Calculated properties

| Compound | Space group | Method | Result |
|---|---|---|---|
| HfZrPt4Zn2 | P4/mmm | r²SCAN | interband ε2 (0.5 eV) 54; interband ε2 (0.75 eV) 40; interband ε2 (1 eV) 38; interband ε2 (1.25 eV) 31; interband ε2 (1.5 eV) 26; interband ε2 (2 eV) 26 |
| YMg7Cu5 | Imm2 | r²SCAN | interband ε2 (3 eV) 10; interband ε2 (5 eV) 3.5 |
| TaPd2Pt4 | C2/m | r²SCAN | interband ε2 (3 eV) 22; interband ε2 (5 eV) 7.5 |
| SrBi3 | C2/m | r2SCAN+rVV10 | interband ε2 (3 eV) 13; interband ε2 (5 eV) 6.2 |
| Pt3Sb | Cmmm | r²SCAN | interband ε2 (0.5 eV) 27; interband ε2 (0.75 eV) 26; interband ε2 (1 eV) 26; interband ε2 (1.25 eV) 29; interband ε2 (1.5 eV) 31; interband ε2 (2 eV) 33 |
| Mg4RhBi | C2/c | r²SCAN | interband ε2 (3 eV) 15; interband ε2 (5 eV) 4.5 |
| Hf2PdGe2 | C2/m | r²SCAN | interband ε2 (0.5 eV) 61; interband ε2 (0.75 eV) 35; interband ε2 (1 eV) 25; interband ε2 (1.25 eV) 24; interband ε2 (1.5 eV) 23; interband ε2 (2 eV) 20 |
| SrAg2SnGe | I4mm | r²SCAN | interband ε2 (0.5 eV) 27; interband ε2 (0.75 eV) 19; interband ε2 (1 eV) 12; interband ε2 (1.25 eV) 9.8; interband ε2 (1.5 eV) 8.1; interband ε2 (2 eV) 9.1 |
| Ba2ScZn3Sn4 | P-4m2 | r²SCAN | interband ε2 (0.5 eV) 41; interband ε2 (0.75 eV) 18; interband ε2 (1 eV) 13; interband ε2 (1.25 eV) 17; interband ε2 (1.5 eV) 20; interband ε2 (2 eV) 20 |
| La8Co2Ru | C2/m | r²SCAN | interband ε2 (0.5 eV) 82; interband ε2 (0.75 eV) 57; interband ε2 (1 eV) 46; interband ε2 (1.25 eV) 37; interband ε2 (1.5 eV) 29; interband ε2 (2 eV) 20 |
| ScPdAl4 | Cmcm | r²SCAN | interband ε2 (3 eV) 17; interband ε2 (5 eV) 7.2 |
| Zr5Sn2Ge2 | Cmce | r²SCAN | interband ε2 (0.5 eV) 50; interband ε2 (0.75 eV) 29; interband ε2 (1 eV) 26; interband ε2 (1.25 eV) 28; interband ε2 (1.5 eV) 21; interband ε2 (2 eV) 16 |
| EuAg2Si2 | I4/mmm | r²SCAN | interband ε2 (3 eV) 9.8; interband ε2 (5 eV) 8.6 |
| ScCoGa4 | Cmcm | r²SCAN | interband ε2 (3 eV) 19; interband ε2 (5 eV) 11 |
| Pd8Ga2As | C2/m | r²SCAN | interband ε2 (0.5 eV) 90; interband ε2 (0.75 eV) 50; interband ε2 (1 eV) 31; interband ε2 (1.25 eV) 26; interband ε2 (1.5 eV) 23; interband ε2 (2 eV) 18 |
| V3CP | Pnma | r²SCAN | interband ε2 (3 eV) 14; interband ε2 (5 eV) 11 |
| Pt3AuO6 | Cmmm | r²SCAN | interband ε2 (0.5 eV) 0.49; interband ε2 (0.75 eV) 1.6; interband ε2 (1 eV) 1.7; interband ε2 (1.25 eV) 3.8; interband ε2 (1.5 eV) 8.5; interband ε2 (2 eV) 14 |
| VRhIr2 | Ama2 | r²SCAN | interband ε2 (3 eV) 34; interband ε2 (5 eV) 9.7 |
| Ba2AgIn4Sn3 | P-4m2 | r²SCAN | interband ε2 (0.5 eV) 59; interband ε2 (0.75 eV) 38; interband ε2 (1 eV) 29; interband ε2 (1.25 eV) 30; interband ε2 (1.5 eV) 31; interband ε2 (2 eV) 21 |
| CuAg4S2 | R-3m | r²SCAN | interband ε2 (3 eV) 7.6; interband ε2 (5 eV) 8.8 |
| HfRh2Pd | P4/mmm | r²SCAN | interband ε2 (0.5 eV) 33; interband ε2 (0.75 eV) 40; interband ε2 (1 eV) 36; interband ε2 (1.25 eV) 32; interband ε2 (1.5 eV) 21; interband ε2 (2 eV) 13 |
| Ti2V2In | I4/mmm | r²SCAN | interband ε2 (3 eV) 19; interband ε2 (5 eV) 9.4 |
| Ca2RuZn2 | Immm | r²SCAN | interband ε2 (0.5 eV) 30; interband ε2 (0.75 eV) 21; interband ε2 (1 eV) 17; interband ε2 (1.25 eV) 19; interband ε2 (1.5 eV) 18; interband ε2 (2 eV) 15 |
| ScNi2In2 | P4/nmm | r²SCAN | interband ε2 (0.5 eV) 85; interband ε2 (0.75 eV) 49; interband ε2 (1 eV) 45; interband ε2 (1.25 eV) 29; interband ε2 (1.5 eV) 19; interband ε2 (2 eV) 19 |
| VCr3 | Fm-3m | r²SCAN | interband ε2 (3 eV) 29; interband ε2 (5 eV) 9.9 |
| ScCu | Cmcm | r²SCAN | interband ε2 (3 eV) 9.4; interband ε2 (5 eV) 5.8 |
| La2Y2O | P4/mmm | r2SCAN+rVV10 | interband ε2 (0.5 eV) 66; interband ε2 (0.75 eV) 42; interband ε2 (1 eV) 39; interband ε2 (1.25 eV) 32; interband ε2 (1.5 eV) 21; interband ε2 (2 eV) 17 |
| CaRh6In5 | Cmmm | r²SCAN | interband ε2 (3 eV) 10; interband ε2 (5 eV) 8.2 |
| YCu3Si2 | C2/m | r²SCAN | interband ε2 (0.5 eV) 77; interband ε2 (0.75 eV) 43; interband ε2 (1 eV) 33; interband ε2 (1.25 eV) 20; interband ε2 (1.5 eV) 17; interband ε2 (2 eV) 12 |
| SrLaAuGe | F-43m | r²SCAN | interband ε2 (3 eV) 6.9; interband ε2 (5 eV) 6.2 |
| YRu4P2 | P4_2/mnm | r²SCAN | interband ε2 (3 eV) 18; interband ε2 (5 eV) 8.1 |
| Ba2Pd3As | Pmm2 | r²SCAN | interband ε2 (3 eV) 9.0; interband ε2 (5 eV) 4.4 |